DFT results

Crystal  Symmetry  Case  Functional  Result
Ni3RuCo4Si3Ge  Pm  -  r2SCAN meta-GGA  density of electronic states g(E) within roughly 0.4 eV on either side of the Fermi level 0.515 states/eV per atom; near-EF spin polarization -27.78 %; largest single-site spin moment (m_max) 1.355 Bohr magnetons; mixing enthalpy with respect to Pm Ru4Co4Si3Ge and Pm Ni4Co4Si3Ge -20.78 meV/atom
Ca2AgGa3Al4  P-4m2  neutral Al interstitial, 30-atom cell  DFT-LDA  density of electronic states g(E) within roughly 0.4 eV on either side of the Fermi level 0.284 states/eV per atom